[r²SCAN+rVV10] adsorbate-free W(110), surface W atom (bonded to H and 10 W, and to S of the adsorbate; 0.1 Å above the adsorbate-free surface's top heavy atom) beside reacted HexSH (split into C6H13S (on W) and H (on W)), coverage 0.88 per nm² (remark: other products may be lower): W–H bond length = 2.03 Å, smallest bond length d(W–W) = 2.70 Å, length of the longest tungsten–tungsten bond = 3.19 Å, substrate–adsorbate bond distance d(W–S) = 2.44 Å